DFT results

- Cd2SnSe2S2 (Fmm2): HSE computed energy band gap 2.27 eV